Computed values

hydrogen-terminated silicon (110) with one Si-H bond per top-layer atom, etch step (*Si)(*SiH)SiCl2 → the surface without it + SiCl2(g) (SiCl2 leaving; once the site has reacted with 1 HCl), simulation cell of 1.25 nm²; transition-state theory on rev-vdW-DF2//r2SCAN+rVV10 (remark: r2SCAN+rVV10 missed its lab check on barriers); base-10 logarithm of the rate constant k (s⁻¹) for crossing the activation barrier at 25 °C -8.9; base-10 logarithm of the rate constant k (s⁻¹) for crossing the activation barrier at 250 °C 1.0; base-10 logarithm of the rate constant k (s⁻¹) for crossing the activation barrier at 600 °C 6.2